ordered Sc0.5In0.5N (P3m1, #156) was studied in GGA-PBEsol, where its formation enthalpy equals -0.9 eV/atom.
Ga2NbSc (P4/mmm, #123) was studied in GGA-PBE (remark: doubtful: it includes the strain energy of another functional's geometry), where its formation enthalpy equals -0.4 eV/atom.
A sheet of PbSnO2 (P4mm) (1 layer) was studied in MACE-MPA-0 (machine-learned potential) (remark: doubtful: it includes the strain energy of another functional's geometry), where its formation enthalpy equals -1.3 eV/atom.
Within GGA-PBE, Ag3BiSe3 (R3c) is found to have a formation enthalpy of -0.2 eV/atom.